{"compound": "cubic FrRbMnF6", "space_group": "F-43m", "method": "PBEsol", "VRH Poisson's ratio": 0.337, "vL (polycrystal) [km/s]": 2.373, "transverse sound velocity vt of the polycrystalline aggregate [km/s]": 1.178, "elastic Debye temperature θD [K]": 146.9}
{"compound": "RbCaH3", "space_group": "Pm-3m", "method": "r2SCAN", "VRH Poisson's ratio": 0.185, "vL (polycrystal) [km/s]": 4.805, "transverse sound velocity vt of the polycrystalline aggregate [km/s]": 2.988, "elastic Debye temperature θD [K]": 371.1}
{"compound": "Ba2SnBiO6", "space_group": "Fm-3m", "method": "PBEsol", "VRH Poisson's ratio": 0.257, "vL (polycrystal) [km/s]": 5.587, "transverse sound velocity vt of the polycrystalline aggregate [km/s]": 3.195, "elastic Debye temperature θD [K]": 425.6}
{"compound": "tetragonal Pd4NiPt4", "space_group": "I4/mmm", "method": "PBEsol", "VRH Poisson's ratio": 0.362, "vL (polycrystal) [km/s]": 4.548, "transverse sound velocity vt of the polycrystalline aggregate [km/s]": 2.113, "elastic Debye temperature θD [K]": 291.5}
{"compound": "rhombohedral YMn3AlGa3O12", "space_group": "R-3", "method": "PBEsol", "remark": "not the ground state", "VRH Poisson's ratio": 0.287, "vL (polycrystal) [km/s]": 7.840, "transverse sound velocity vt of the polycrystalline aggregate [km/s]": 4.284, "elastic Debye temperature θD [K]": 666.2}
{"compound": "cubic Rb2TaCl6", "space_group": "Fm-3m", "method": "PBEsol", "VRH Poisson's ratio": 0.270, "vL (polycrystal) [km/s]": 2.511, "transverse sound velocity vt of the polycrystalline aggregate [km/s]": 1.409, "elastic Debye temperature θD [K]": 155.1}
{"compound": "osbornite (titanium mononitride)", "method": "PBEsol", "VRH Poisson's ratio": 0.229, "vL (polycrystal) [km/s]": 10.12, "transverse sound velocity vt of the polycrystalline aggregate [km/s]": 5.996, "elastic Debye temperature θD [K]": 940.2, "measured": "Poisson's ratio = 0.25, longitudinal speed of sound = 9.4 km/s (Brillouin scattering), transverse speed of sound = 5.72 km/s (Brillouin scattering), Debye temperature = 636 K (B1, calorimetric, computed per mole of metal atoms only, low-temperature specific heat)"}
{"compound": "cubic Hf3ZrN", "space_group": "Pm-3m", "method": "r2SCAN", "VRH Poisson's ratio": 0.269, "vL (polycrystal) [km/s]": 4.699, "transverse sound velocity vt of the polycrystalline aggregate [km/s]": 2.642, "elastic Debye temperature θD [K]": 331.8}
{"compound": "triclinic Sb2Te2SeS", "space_group": "P-1", "method": "r2SCAN", "VRH Poisson's ratio": 0.277, "vL (polycrystal) [km/s]": 1.892, "transverse sound velocity vt of the polycrystalline aggregate [km/s]": 1.051, "elastic Debye temperature θD [K]": 109.6}
{"compound": "L12 SnNi3", "space_group": "Pm-3m", "method": "r2SCAN", "VRH Poisson's ratio": 0.297, "vL (polycrystal) [km/s]": 5.579, "transverse sound velocity vt of the polycrystalline aggregate [km/s]": 2.997, "elastic Debye temperature θD [K]": 428.3}
{"compound": "MnFe2Ni4Ga", "space_group": "Amm2", "method": "r2SCAN", "VRH Poisson's ratio": 0.378, "vL (polycrystal) [km/s]": 5.230, "transverse sound velocity vt of the polycrystalline aggregate [km/s]": 2.318, "elastic Debye temperature θD [K]": 342.2}
{"compound": "orthorhombic V2WFe4Ga", "space_group": "Pmmm", "method": "PBEsol", "VRH Poisson's ratio": 0.358, "vL (polycrystal) [km/s]": 5.860, "transverse sound velocity vt of the polycrystalline aggregate [km/s]": 2.752, "elastic Debye temperature θD [K]": 404.4}